DD-RSH-CAM gives the Pd$_\text{Al}$ defect in cubic GaAl$_{3}$P$_{4}$ (space group P$\bar{4}$3m) (ordered alloy) a distance from the Pd atom to its nearest neighbour, P (charge +2) of 2.34 Å, a displacement of the Pd atom from the lattice site (charge +2) of 0.07 Å, a distance from the Pd atom to its nearest neighbour, P (charge +1) of 2.33 Å, a displacement of the Pd atom from the lattice site (charge +1) of 0.18 Å, a distance from the Pd atom to its nearest neighbour, P (charge -1) of 2.37 Å and a displacement of the Pd atom from the lattice site (charge -1) of 0.13 Å.